First-principles data

crystal, symmetry, system, functional, remark, result
Mg4IrCu2, -, "thin film exposing the (0001) face, film thickness ~14 Å, plane indexed on the ordered lattice, Cd replacing the outermost Mg atoms", PBEsol, -, mean distance to the closest neighbouring atom 2.623 Å; thickness t measured between outermost atomic centres 12.42 Å; nearest-neighbour distance from a substitution site to the rest of the slab 2.730 Å
rhombohedral ordered In0.2Al0.8P0.8As0.2, No. 160, "neutral In vacancy, 40 atoms per supercell", r²SCAN, "doubtful: the moment doesn't fit the electron count, so bands are partly filled on this k-mesh", net spin magnetic moment per cell 1.173 μB; highest spin magnetic moment among all atomic sites 0.447 μB
La3Pt2Cu4, -, "thin film exposing the (001) face, ~8 Å thick ({10-11} of the parent hexagonal lattice)", HSE06, -, DOS within ~0.2 eV of EF 0.434 states/eV per atom
tetragonal GeTe2, No. 82, "Ga-on-Ge substitution, 1/10 substitution", r²SCAN, doubtful: it includes the strain energy of another functional's geometry, energy of substitution -0.46 eV